Computed values

tetragonal platinum(II) sulfide, (001) in-plane biaxial strain of -1%; GW (G₀W₀@PBE); calculated minimum direct energy gap 1.038 eV [measured: unstrained PtS (P42/mmc): optical gap = 0.8 eV (300 K, direct)]